Simulation summary

With PET-OMat-S (machine-learned potential), we obtain for the (111) surface plane of Ca6Mg2N (Fm-3m) (17.7 Å film) a specific surface energy of 0.39 J/m².
Calculations on the (100) surface plane of Mo4NbW (Cmm2) (4.7 Å film) with r2SCAN+SOC (remark: doubtful: it includes the strain energy of another functional's geometry) yield a specific surface energy of 3.49 J/m².
Calculations on an atomically thin sheet of MnTe2 (P-3m1) (3 layers) with r2SCAN+rVV10 yield a cleavage energy Ecl of 0.45 J/m².
Calculations on CoCu6Ni (P3m1) with SevenNet-l3i5 (machine-learned potential) yield an average volume per atom of 11.6 Å³ per atom.